Compound, Symmetry, Theory, Mean distance from the As site to its 5 nearest neighbours [Å]
MgAs2S6, C2/m, GGA-PBEsol, 2.520
monoclinic As1 In1 S3, C2/m, r2SCAN+D3(BJ), 2.549